Computed values

Formula & Symmetry & Case & Theory & Calculated band gap [eV] \\
\hline
V5Ni & #10 & (001) plane strained biaxially by +1% & HISS & 0.00 \\